Computed values

PET-MAD-S 1.6 (machine-learned potential) run on ordered RbMgAs₀.₅Sb₀.₅ [No. 99] finished: elastic constant C44 = 12.44 GPa, Poisson's ratio from the Hill-averaged bulk and shear moduli = 0.217, polycrystalline longitudinal sound velocity = 3.560 km/s, transverse acoustic velocity v_T in polycrystalline form = 2.140 km/s, Debye temperature derived from elastic moduli = 224.0 K
CHGNet 0.3.0+D3(BJ) (machine-learned potential) run on Y₂SiMoO₈ [No. 82] (remark: doubtful: the cell is unstable against strain in DFT) finished: elastic constant C44 = 25.61 GPa, Poisson's ratio from the Hill-averaged bulk and shear moduli = 0.393, polycrystalline longitudinal sound velocity = 6.587 km/s, transverse acoustic velocity v_T in polycrystalline form = 2.767 km/s, Debye temperature derived from elastic moduli = 409.9 K